Crystal  System  Method  Remark  Zero-point vibrational energy (ZPVE) [eV]  Lowest harmonic frequency [cm^-1]  Maximum harmonic wavenumber ν̃_max [cm^-1]
gaseous TaCl(NH2)  name: amidochlorotantalum  ωB97X-D3(BJ)  a ground state's spin is unsure  0.685  96  3665
gaseous CHF=CF  name: 1,2-difluorovinyl radical  ωB97X-D3(BJ)  -  0.673  218  3271